amorphous SiO2 with 4.1 OH per nm², reaction O-H* + Ta(NMe2)5 → O-Ta(NMe2)4* + HNMe2 (Ta(NMe2)5 = pentakis(dimethylamido)tantalum) at a full inhibitor layer of acetic acid (bound by AcOH + OH* → C2H3O2* + H2O; 3.4 per nm²), 1.45 nm² cell, gas at 10 Pa by transition-state theory on ωB97M-V//r2SCAN+rVV10 (remark: not checked against measurements; one patch of a glass that a learned potential made; the slab has a lower form; with estimated vibrations) -> log10 of net reaction events per site per second at 150 °C, disregarding competing reactions -12.4, log10 of net reaction events per site per second at 250 °C, disregarding competing reactions -11.0, log10 of net reaction events per site per second at 350 °C, disregarding competing reactions -10.0